Simulation summary

We ran DFT-r2SCAN on Ca<sub>4</sub>N<sub>2</sub>ClI in #187 (uniaxial [11-20] strain of -2%) and found that its lowest zone-center optical phonon frequency (negative if imaginary) is 63.54 cm⁻¹.
We ran DFT-HSE06 on SrZn<sub>2</sub>Ge<sub>2</sub> in #164 (in the unit cell of SrSn<sub>2</sub>Ge<sub>2</sub>) and found that its mean density of states in a window of roughly ±0.2 eV centred on E<sub>F</sub> is 0.459 states/eV per atom.
We ran r2SCAN+SOC on CsKH<sub>2</sub>S<sub>2</sub> in #6 and found that its formation energy from the elements is -0.90 eV atom⁻¹.
When HfZr4Ag in P4/mmm is calculated with PET-MAD-S 1.6 (machine-learned potential), the VRH shear modulus G is 32.07 GPa, the VRH Young's modulus is 85.17 GPa, the c<sub>11</sub> is 126.4 GPa, the c<sub>12</sub> is 49.34 GPa, the c<sub>13</sub> is 72.47 GPa and the c<sub>33</sub> is 99.95 GPa.